First-principles data

Within HSE06 ΔSCF on r2SCAN+rVV10 geometries, an N atom (in a molecule with no bond to the surface; bonded to 2 H and C; accepting an H bond from O, donating an H bond to O) of intact adsorbed (3-aminopropyl)triethoxysilane on α-cristobalite SiO2 (101) with silanol number αOH = 4.9 nm⁻² (single silanols) (coverage 0.61 per nm²) (remark: its lab check passed, but had no case like this) is found to have a core-level N 1s binding energy (from the vacuum level of the adsorbate-free surface, calibrated to one measured line) of 405.03 eV.

An O atom (bonded to 1 In, 1 Ga and 1 Zn; 3.53 Å from the defect) at interstitial H (charge -1; as H on metal; nearest metals Zn at 1.6 Å, Zn at 1.7 Å, In at 3.3 Å, Zn at 3.4 Å and Zn at 3.4 Å) in low-density a-InGaZnO4 (ρ = 5.24 g/cm³) was studied in r2SCAN (remark: such values missed their lab check; a learned potential made the glass; usually not the lowest form at this charge), where its quadrupole coupling C_Q of ¹⁷O equals 5.28 MHz and its field-gradient asymmetry η equals 0.53.